First-principles data

Formula  Case  Theory  Remark  Result
bare tungsten(110)  reaction HfCpCl3 → Hf(C5H5)Cl2* + Cl* (HfCpCl3 = trichloro(cyclopentadienyl)hafnium) at a full inhibitor layer of butanethiol (bound by BuSH → C4H9S* + ½ H2; 6.1 per nm²), less one molecule per cell,, 1.48 nm² supercell, gas pressure 10 Pa  transition-state theory on optB88-vdW//r²SCAN+rVV10  not checked against measurements; from a constrained structure, not a true saddle; the inhibitors move aside, over an unknown barrier; the product can fall back, so it assumes a further step that takes 1 s; the reference layer relaxed to a lower form; the top may be a constrained point on the way into the layer; with estimated vibrations  log10 of the net rate per site in s⁻¹, ignoring competing reactions (150 °C) -31.5; log10 of the net rate per site in s⁻¹, ignoring competing reactions (250 °C) -28.3; log10 of the net rate per site in s⁻¹, ignoring competing reactions (350 °C) -26.2
amorphous MoO3 with 4.1 OH per nm² (a model of molybdenum's native oxide), carrying the product of O-H* + Ru(tmm)(CO)3 → O-Ru(CO)3(tmm·H)*  reaction Ru(CO)3(tmm·H)* + H2 → Ru(CO)2(tmm·H)(H2)* + CO, 1.46 nm² supercell, gas pressure 10 Pa  transition-state theory on ωB97M-V//r²SCAN+rVV10  not checked against measurements; one patch of a glass that a learned potential made; the ligand could probably leave far faster unaided; with estimated vibrations  log10 of the reverse rate constant in s⁻¹ (250 °C) 7.2
bare TiN(100)  reaction [C6H3N3]H* + RuO4 → [C6H3N3]ORuO2(OH)* at a full inhibitor layer of benzotriazole (bound by benzotriazole → C6H4N3* + ½ H2; 5.0 per nm²), less one molecule per cell,, 1.78 nm² cell, gas at 10 Pa  transition-state theory on rev-vdW-DF2//r²SCAN+rVV10  not checked against measurements; the adsorbed precursor is ionized, so this holds only at about one per cell; with estimated vibrations  log10 of the net rate per site in s⁻¹, ignoring competing reactions (250 °C) -4.2
OH-terminated wz-CoO(0001), 5.7 bridge-bonded OH per nm², a model for cobalt's native oxide  reaction RuCpEt(CO)2 → C9H9O2Ru* + H* (by C-H scission; RuCpEt(CO)2 = dicarbonyl(cyclopentadienyl)(ethyl)ruthenium), 1.40 nm² surface unit cell  HSE06-D3(BJ)//r²SCAN+rVV10  r2SCAN+rVV10 missed its lab check on barriers; a lower path may exist  activation barrier (from the adsorbed state) 1.24 eV; transition-state energy (relative to the separated reactants) 0.42 eV